Task: estimate the r2SCAN+rVV10 result for BaBOF3 (P21/c).
Answer: calculated width of the largest electronic gap close to E_F 8.216 eV and calculated E_gap (HOMO-LUMO) 8.216 eV